First-principles data

1. cubic Laves phase GdIr<sub>2</sub>(100) surface, terminated by a half layer of Ir, with Gd beneath: DFT-r2SCAN out-of-plane displacement of outer iridium atoms (positive away from the slab centre) -0.21 Å